Simulation summary

- amorphous InGaZnO4 of low density (4.75 g/cm³), O atom (neighbours Ga at 1.92 Å (which has 4 O), In at 2.04 Å (5 O), In at 2.08 Å (4 O); 2.49 Å from the defect) at an O vacancy holding one H (charge -1; as H on metal; the missing O was bonded to 1 In, 1 Ga and 2 Zn; nearest metals Zn at 1.7 Å, Ga at 2.0 Å, Zn at 2.3 Å, In at 2.5 Å and Zn at 3.2 Å): r²SCAN (remark: not checked against measurements; a learned potential made the glass; it may ionize in a larger cell; metals trap two of the electrons, and in HSE06 such forms are almost never as stable as charge +1; without the cell's charged background, about 0.2 eV higher per unit of positive charge; with the core hole its sign may differ) initial-state oxygen 1s core-electron binding energy minus its mean value in the film without defects -0.21 eV, ΔEB(O 1s, initial state) with respect to the same site in the defect-free cell -0.78 eV